Simulation summary

## F on O's site in amorphous InGaZnO4 of low density (5.24 g/cm³), at an O site originally bonded to Ga at 1.82 Å, Zn at 1.90 Å, In at 2.11 Å
HISS results
remark: a learned potential made the glass; not checked against measurements; one site in one model
transition level below conduction band (+1/-1): -0.04 eV

## an interstitial O2 molecule in amorphous In-Ga-Zn oxide (In:Ga:Zn = 5:1:6), at a site beside a void where it rests at charge 0 as a triplet O2 molecule, with O bonded to In at 2.64 Å, and O bonded to Zn at 2.29 Å, Zn at 2.38 Å
HISS results
remark: a learned potential made the glass; not checked against measurements, and a related check on crystals missed; one site in one model; includes a lasting rearrangement of the glass
transition level below conduction band (0/-2): 1.36 eV
transition level below conduction band (0/-1): 1.37 eV
transition level below conduction band (-1/-2): 1.34 eV

## substitutional fluorine impurity (F_O) in an amorphous oxide of In and Ga in the atomic ratio 2:1, O site with Ga–O = 1.84 Å and In–O = 2.11, 2.20 Å before defect formation
HSE06 hybrid DFT results
remark: a learned potential made the glass; not checked against measurements; one site in one model
transition level below conduction band (+1/-1): -0.97 eV

## substitutional fluorine impurity (F_O) in an amorphous oxide of In and Ga in the atomic ratio 3:1, original O-site coordination: 1 Ga + 3 In at 1.91, 2.20, 2.21 and 2.33 Å, respectively
HSE06 (relaxed in HSE06) results
remark: a learned potential made the glass; not checked against measurements; one site in one model
transition level below conduction band (+1/-1): -0.71 eV

## F_O in amorphous In-Ga-Zn-O (In:Ga:Zn = 4:2:3), on a fourfold-coordinated O site with In neighbors at 2.09, 2.19, 2.24 and 2.28 Å in the defect-free host
HISS results
remark: a learned potential made the glass; not checked against measurements; one site in one model
transition level below conduction band (+1/-1): -0.33 eV

## F on O's site in amorphous In-Ga-Zn oxide (In:Ga:Zn = 3:2:1), at an O site originally bonded to In at 2.08 Å, In at 2.13 Å, In at 2.27 Å
HISS results
remark: a learned potential made the glass; not checked against measurements; one site in one model
transition level below conduction band (+1/-1): -0.17 eV

## a-In-Ga-Zn-O (In:Ga:Zn = 1:1:2) containing an H_i defect, N = 162 atoms, sample 3
HISS results
remark: a learned potential made the glass; not checked against measurements
transition level below conduction band (+1/-1, between each charge's most stable site, counting only the hydride at -1): -0.58 eV
transition level below conduction band (+1/-1, between each charge's most stable site): -0.45 eV

## a-In-Ga-Zn-O (In:Ga:Zn = 2:1:1) containing an O_i defect, at a site where it rests at charge 0 as a peroxide ion, with O bonded to In at 2.19 Å, In at 2.19 Å, and O bonded to Zn at 1.94 Å, Zn at 2.04 Å
DD-PBE0 results
remark: a learned potential made the glass; not checked against measurements, and a related check on crystals missed; one site in one model
transition level below conduction band (0/-2): 1.28 eV
transition level above valence band (0/-2): 1.92 eV